Simulation summary

compound  system  theory  remark  result
Si(100)-(2×1):H with one H per dimer atom  etch step (*Si)2(*SiH)Si(NH2) + HCl(g) → (*Si)2SiCl(NH2) + *SiH2 (HCl breaking the Si-Si dimer bond), cell area 1.18 nm²  HSE06-D3(BJ)//r²SCAN+rVV10  r2SCAN+rVV10 missed its lab check on barriers; a higher saddle may lie on the way  barrier height relative to the separated reactants 0.86 eV; backward barrier 1.88 eV
non-crystalline MgSiO3  reaction Si-O + H2 → Si-H + H-O of one molecule with one Si-O bond, one typical bond, r(Si–O) = 1.68 Å, CN(attacked Si) = 4 O, CN(leaving O) = 2 Si + 1 Mg, θ at O = 90°, 154° relative to the bond  r²SCAN on r²SCAN+rVV10 geometries  barely checked against measurements; a learned potential made the glass; probably about 0.2 eV too low, to judge by coupled cluster on molecules; the search is unsure in glasses with a metal  energy of the transition state with respect to the separated reactants (free molecule and glass) 2.56 eV; barrier height from the molecule's lowest-energy configuration adjacent to the bond 2.54 eV
silicon oxycarbide (amorphous, 9 at% C, 0 at% H, model formula Si42C10O64)  reaction Si-C + CH3OH → Si-OCH3 + H-C of one molecule with one Si-C bond, at one 1.97 Å Si–C bond picked for a low product, with the attacked Si bonded to 3 O and 1 C, and the leaving C to 4 Si at 100°, 110° and 111° to the bond  r²SCAN on r²SCAN+rVV10 geometries  barely checked against measurements; the glass is a bond-switching model; other bonds change too; probably about 0.2 eV too low, to judge by coupled cluster on molecules; the highest of 3 saddles; the H passes by way of another atom; a higher saddle may lie on the way  energy of the transition state with respect to the separated reactants (free molecule and glass) 1.33 eV; barrier height from the molecule's lowest-energy configuration adjacent to the bond 1.64 eV